formula & case & method & remark & result \\
\hline
gas-phase silylation reaction Nb(N(CH$_{3}$)$_{2}$)5 + SiH$_{4}$ → Nb(N(CH$_{3}$)$_{2}$)4(SiH$_{3}$) + HN(CH$_{3}$)$_{2}$ & - & transition-state theory with Eckart tunneling on PW6B95-D3(BJ)//ωB97X-D3(BJ) & not checked against measurements & base-10 logarithm of the limiting high-pressure rate constant k$_{∞}$ in cm³ molecule⁻¹ s⁻¹ at 100 °C -30.1; base-10 logarithm of the limiting high-pressure rate constant k$_{∞}$ in cm³ molecule⁻¹ s⁻¹ at 200 °C -26.7; base-10 logarithm of the limiting high-pressure rate constant k$_{∞}$ in cm³ molecule⁻¹ s⁻¹ at 300 °C -24.5; base-10 logarithm of the limiting high-pressure rate constant k$_{∞}$ in cm³ molecule⁻¹ s⁻¹ at 400 °C -22.8 \\
gas-phase reaction MoH2Cp2 + cyclo[OSiH2OSiH2OSiH2OSiH2] → MoH(OSiH2OSiH2OSiH2OSiH3)Cp2 & second reactant: a molecular model of a siloxane ring of four Si; surface modeled: silica & transition-state theory with Eckart tunneling on PW6B95-D3(BJ)//ωB97X-D3(BJ) & not checked against measurements; part of the path wasn't followed, so the barrier may be higher & base-10 logarithm of the limiting high-pressure rate constant k$_{∞}$ in cm³ molecule⁻¹ s⁻¹ at 100 °C -41.8; base-10 logarithm of the limiting high-pressure rate constant k$_{∞}$ in cm³ molecule⁻¹ s⁻¹ at 200 °C -36.4; base-10 logarithm of the limiting high-pressure rate constant k$_{∞}$ in cm³ molecule⁻¹ s⁻¹ at 300 °C -32.8; base-10 logarithm of the limiting high-pressure rate constant k$_{∞}$ in cm³ molecule⁻¹ s⁻¹ at 400 °C -30.3 \\
gas-phase abstraction Ru(EtCp)(dmpd) + OH → Ru(cyclo[C(CH2CH2)CHCHCHCH])(dmpd) + H2O & dmpd: 2,4-dimethylpentadienyl & transition-state theory with Eckart tunneling on r2SCAN-D4//ωB97X-D3(BJ) & not checked against measurements; overstated, as the saddle lies below the reactants; the pair may be trapped as a complex & base-10 logarithm of the limiting high-pressure rate constant k$_{∞}$ in cm³ molecule⁻¹ s⁻¹ at 100 °C -9.3; base-10 logarithm of the limiting high-pressure rate constant k$_{∞}$ in cm³ molecule⁻¹ s⁻¹ at 200 °C -9.5; base-10 logarithm of the limiting high-pressure rate constant k$_{∞}$ in cm³ molecule⁻¹ s⁻¹ at 300 °C -10.0; base-10 logarithm of the limiting high-pressure rate constant k$_{∞}$ in cm³ molecule⁻¹ s⁻¹ at 400 °C -10.5 \\
gas-phase protolysis Ir(EtCp)(cod) + HI → Ir(cod)I + EtCpH & EtCpH: 1-ethylcyclopentadiene, cod: 1,5-cyclooctadiene & transition-state theory with Eckart tunneling on PBE0-D3(BJ)//ωB97X-D3(BJ) & the same calculation in ωB97M-V missed its lab check on rates & base-10 logarithm of the limiting high-pressure rate constant k$_{∞}$ in cm³ molecule⁻¹ s⁻¹ at 100 °C -21.4; base-10 logarithm of the limiting high-pressure rate constant k$_{∞}$ in cm³ molecule⁻¹ s⁻¹ at 200 °C -19.8; base-10 logarithm of the limiting high-pressure rate constant k$_{∞}$ in cm³ molecule⁻¹ s⁻¹ at 300 °C -18.8; base-10 logarithm of the limiting high-pressure rate constant k$_{∞}$ in cm³ molecule⁻¹ s⁻¹ at 400 °C -18.1 \\
gas-phase reaction WCl$_{5}$ + HCOOH → W(HCOO)Cl$_{4}$ + HCl & - & transition-state theory with Eckart tunneling on r2SCAN-D4//ωB97X-D3(BJ) & the same calculation in ωB97M-V missed its lab check on rates; strong spin-orbit coupling is left out & base-10 logarithm of the limiting high-pressure rate constant k$_{∞}$ in cm³ molecule⁻¹ s⁻¹ at 100 °C -14.7; base-10 logarithm of the limiting high-pressure rate constant k$_{∞}$ in cm³ molecule⁻¹ s⁻¹ at 200 °C -14.4; base-10 logarithm of the limiting high-pressure rate constant k$_{∞}$ in cm³ molecule⁻¹ s⁻¹ at 300 °C -14.2; base-10 logarithm of the limiting high-pressure rate constant k$_{∞}$ in cm³ molecule⁻¹ s⁻¹ at 400 °C -14.1 \\
the gas-phase addition WOCl4 + H2O → W(OH)2Cl4 & - & transition-state theory with Eckart tunneling on r2SCAN-D4//ωB97X-D3(BJ) & not checked against measurements; may be far slower at low pressure & base-10 logarithm of the limiting high-pressure rate constant k$_{∞}$ in cm³ molecule⁻¹ s⁻¹ at 100 °C -22.6; base-10 logarithm of the limiting high-pressure rate constant k$_{∞}$ in cm³ molecule⁻¹ s⁻¹ at 200 °C -20.7; base-10 logarithm of the limiting high-pressure rate constant k$_{∞}$ in cm³ molecule⁻¹ s⁻¹ at 300 °C -19.4; base-10 logarithm of the limiting high-pressure rate constant k$_{∞}$ in cm³ molecule⁻¹ s⁻¹ at 400 °C -18.5 \\
gas-phase abstraction Ru(C2H5)Cp(CO)2 + NH2 → Ru(CH3CH)Cp(CO)2 + NH3 & - & transition-state theory with Eckart tunneling on ωB97M-V//ωB97X-D3(BJ) & not checked against measurements & base-10 logarithm of the limiting high-pressure rate constant k$_{∞}$ in cm³ molecule⁻¹ s⁻¹ at 100 °C -14.6; base-10 logarithm of the limiting high-pressure rate constant k$_{∞}$ in cm³ molecule⁻¹ s⁻¹ at 200 °C -14.3; base-10 logarithm of the limiting high-pressure rate constant k$_{∞}$ in cm³ molecule⁻¹ s⁻¹ at 300 °C -14.1; base-10 logarithm of the limiting high-pressure rate constant k$_{∞}$ in cm³ molecule⁻¹ s⁻¹ at 400 °C -14.0 \\
gas-phase reaction MoOF4 + Si(OOH)(OSiH3)3 → Mo(OOSi(OSiH3)3)(OH)F4 & second reactant: a molecular model of a hydroperoxide; surface modeled: silica & transition-state theory with Eckart tunneling on r2SCAN-D4//ωB97X-D3(BJ) & not checked against measurements; another of the model's groups binds in the highest saddle, which may lie too low & base-10 logarithm of the limiting high-pressure rate constant k$_{∞}$ in cm³ molecule⁻¹ s⁻¹ at 100 °C -23.6; base-10 logarithm of the limiting high-pressure rate constant k$_{∞}$ in cm³ molecule⁻¹ s⁻¹ at 200 °C -22.3; base-10 logarithm of the limiting high-pressure rate constant k$_{∞}$ in cm³ molecule⁻¹ s⁻¹ at 300 °C -21.3; base-10 logarithm of the limiting high-pressure rate constant k$_{∞}$ in cm³ molecule⁻¹ s⁻¹ at 400 °C -20.6 \\
gas-phase ligand exchange between Nb(CH$_{3}$)$_{3}$Cl$_{2}$ and Si$_{2}$H$_{6}$ to form NbH(CH$_{3}$)$_{3}$Cl and SiH$_{3}$SiH$_{2}$Cl & - & transition-state theory with Eckart tunneling on PW6B95-D3(BJ)//ωB97X-D3(BJ) & not checked against measurements & base-10 logarithm of the limiting high-pressure rate constant k$_{∞}$ in cm³ molecule⁻¹ s⁻¹ at 100 °C -27.8; base-10 logarithm of the limiting high-pressure rate constant k$_{∞}$ in cm³ molecule⁻¹ s⁻¹ at 200 °C -25.0; base-10 logarithm of the limiting high-pressure rate constant k$_{∞}$ in cm³ molecule⁻¹ s⁻¹ at 300 °C -23.1; base-10 logarithm of the limiting high-pressure rate constant k$_{∞}$ in cm³ molecule⁻¹ s⁻¹ at 400 °C -21.7 \\
gas-phase reaction Hf(N(CH3)2)3Cp + SiH3NHSiH3 → Hf(N(SiH3)2)(N(CH3)2)2Cp + HN(CH3)2 & second reactant: a molecular model of an imide bridge; surface modeled: silicon nitride & transition-state theory with Eckart tunneling on ωB97M-V//ωB97X-D3(BJ) & not checked against measurements & base-10 logarithm of the limiting high-pressure rate constant k$_{∞}$ in cm³ molecule⁻¹ s⁻¹ at 100 °C -19.7; base-10 logarithm of the limiting high-pressure rate constant k$_{∞}$ in cm³ molecule⁻¹ s⁻¹ at 200 °C -19.2; base-10 logarithm of the limiting high-pressure rate constant k$_{∞}$ in cm³ molecule⁻¹ s⁻¹ at 300 °C -18.8; base-10 logarithm of the limiting high-pressure rate constant k$_{∞}$ in cm³ molecule⁻¹ s⁻¹ at 400 °C -18.5 \\
the gas-phase oxygen transfer MoOCl3 + CO → MoCl3 + CO2 & - & transition-state theory with Eckart tunneling on PBE0-D3(BJ)//ωB97X-D3(BJ) & the same calculation in ωB97M-V missed its lab check on rates; needs a change of spin, so may be far slower & log10 of the high-pressure limiting rate coefficient in cm³ molecule⁻¹ s⁻¹ for the doublet channel at 100 °C -29.7; log10 of the high-pressure limiting rate coefficient in cm³ molecule⁻¹ s⁻¹ for the doublet channel at 200 °C -26.5; log10 of the high-pressure limiting rate coefficient in cm³ molecule⁻¹ s⁻¹ for the doublet channel at 300 °C -24.3; log10 of the high-pressure limiting rate coefficient in cm³ molecule⁻¹ s⁻¹ for the doublet channel at 400 °C -22.8 \\
gas-phase silyl group transfer between CuI and SiH$_{4}$ producing Cu(SiH$_{3}$) and HI & - & transition-state theory with Eckart tunneling on PW6B95-D3(BJ)//ωB97X-D3(BJ) & not checked against measurements & base-10 logarithm of the limiting high-pressure rate constant k$_{∞}$ in cm³ molecule⁻¹ s⁻¹ at 100 °C -23.6; base-10 logarithm of the limiting high-pressure rate constant k$_{∞}$ in cm³ molecule⁻¹ s⁻¹ at 200 °C -20.8; base-10 logarithm of the limiting high-pressure rate constant k$_{∞}$ in cm³ molecule⁻¹ s⁻¹ at 300 °C -19.1; base-10 logarithm of the limiting high-pressure rate constant k$_{∞}$ in cm³ molecule⁻¹ s⁻¹ at 400 °C -17.9 \\
the gas-phase protolysis Co(CH2CHCH2)(CO)3 + HCl → CoCl(CO)3 + CH3CHCH2 & - & transition-state theory with Eckart tunneling on r2SCAN-D4//ωB97X-D3(BJ) & the same calculation in ωB97M-V missed its lab check on rates; needs a change of spin, so may be far slower & log₁₀ k$_{∞}$ at 100 °C (triplet PES, k$_{∞}$ in cm³ molec⁻¹ s⁻¹) -28.5; log₁₀ k$_{∞}$ at 200 °C (triplet PES, k$_{∞}$ in cm³ molec⁻¹ s⁻¹) -24.8; log₁₀ k$_{∞}$ at 300 °C (triplet PES, k$_{∞}$ in cm³ molec⁻¹ s⁻¹) -22.4; log₁₀ k$_{∞}$ at 400 °C (triplet PES, k$_{∞}$ in cm³ molec⁻¹ s⁻¹) -20.7 \\
gas-phase silyl group transfer between NbF$_{5}$ and SiH$_{4}$ producing Nb(SiH$_{3}$)F$_{4}$ and HF & - & transition-state theory with Eckart tunneling on ωB97M-V//ωB97X-D3(BJ) & not checked against measurements & base-10 logarithm of the limiting high-pressure rate constant k$_{∞}$ in cm³ molecule⁻¹ s⁻¹ at 100 °C -38.1; base-10 logarithm of the limiting high-pressure rate constant k$_{∞}$ in cm³ molecule⁻¹ s⁻¹ at 200 °C -32.7; base-10 logarithm of the limiting high-pressure rate constant k$_{∞}$ in cm³ molecule⁻¹ s⁻¹ at 300 °C -29.1; base-10 logarithm of the limiting high-pressure rate constant k$_{∞}$ in cm³ molecule⁻¹ s⁻¹ at 400 °C -26.6 \\
the gas-phase abstraction In(CH3)3 + Cl → In(CH2)(CH3)2 + HCl & - & transition-state theory with Eckart tunneling on PBE0-D3(BJ)//ωB97X-D3(BJ) & overstated, as the saddle lies below the reactants; the pair may be trapped as a complex & base-10 logarithm of the limiting high-pressure rate constant k$_{∞}$ in cm³ molecule⁻¹ s⁻¹ at 100 °C -9.4; base-10 logarithm of the limiting high-pressure rate constant k$_{∞}$ in cm³ molecule⁻¹ s⁻¹ at 200 °C -9.4; base-10 logarithm of the limiting high-pressure rate constant k$_{∞}$ in cm³ molecule⁻¹ s⁻¹ at 300 °C -9.4; base-10 logarithm of the limiting high-pressure rate constant k$_{∞}$ in cm³ molecule⁻¹ s⁻¹ at 400 °C -9.5 \\
gas-phase reaction between NbF$_{5}$ and SiH$_{3}$ yielding NbF$_{4}$ and SiH$_{3}$F by abstraction & - & transition-state theory with Eckart tunneling on PW6B95-D3(BJ)//ωB97X-D3(BJ) & not checked against measurements; overstated, as the saddle lies below the reactants & base-10 logarithm of the limiting high-pressure rate constant k$_{∞}$ in cm³ molecule⁻¹ s⁻¹ at 100 °C -12.7; base-10 logarithm of the limiting high-pressure rate constant k$_{∞}$ in cm³ molecule⁻¹ s⁻¹ at 200 °C -12.8; base-10 logarithm of the limiting high-pressure rate constant k$_{∞}$ in cm³ molecule⁻¹ s⁻¹ at 300 °C -12.8; base-10 logarithm of the limiting high-pressure rate constant k$_{∞}$ in cm³ molecule⁻¹ s⁻¹ at 400 °C -12.8 \\